Computed values

Calculations on the gas-phase dissociative ionization e⁻ + HfCl(NMe2) → Hf(NMe2) + Cl⁺ + 2 e⁻ with PBE0-D3(BJ)//ωB97X-D3(BJ) (remark: not checked against measurements; the spin-orbit correction may lower a closed shell slightly too much) yield a thermochemical threshold energy at 0 K of 18.14 eV.

With r2SCAN-D4//ωB97X-D3(BJ), we obtain for the gas-phase dissociative ionization e⁻ + GeHMe2Cl → GeHMeCl⁺ + CH3 + 2 e⁻ (remark: not checked against measurements) a thermochemical threshold energy at 0 K of 10.63 eV.

With B2GP-PLYP-D3(BJ)//ωB97X-D3(BJ), we obtain for dissociative ionization of gas-phase GeH(NH2)3 by electron impact to give Ge(NH2)3⁺ + H + 2e⁻ (remark: not checked against measurements) a thermochemical threshold energy at 0 K of 9.39 eV.

Calculations on the gas-phase dissociative ionization e⁻ + Nb(NtBu)Br2 → NbBr2⁺ + NtBu + 2 e⁻ with B2GP-PLYP-D3(BJ)//ωB97X-D3(BJ) (remark: not checked against measurements) yield a thermochemical threshold energy at 0 K of 13.62 eV.

Calculations on the gas-phase dissociative ionization e⁻ + ZnMe2(OMe2) → ZnMe2⁺ + Me2O + 2 e⁻ with ωB97M-V//ωB97X-D3(BJ) (remark: not checked against measurements) yield a thermochemical threshold energy at 0 K of 9.28 eV.

With r2SCAN-D4//ωB97X-D3(BJ), we obtain for the dipolar dissociation (DD) channel e⁻ + MgClBr → Br⁻ + [MgCl]⁺ + e⁻ (gas phase) (remark: not checked against measurements) a thermochemical threshold energy at 0 K of 8.55 eV.

With ωB97M-V//ωB97X-D3(BJ), we obtain for the gas-phase dissociative electron attachment e⁻ + GaMe3(NCMe) → GaMe2(NCMe)⁻ (as loosely held pieces) + CH3 (NCMe: acetonitrile) (remark: not checked against measurements) a thermochemical threshold energy at 0 K of 2.24 eV.

With ωB97M-V//ωB97X-D3(BJ), we obtain for the gas-phase dissociative electron attachment e⁻ + WCl4(NH2) → WCl4⁻ + NH2 (remark: not checked against measurements) a thermochemical threshold energy at 0 K of 0.74 eV.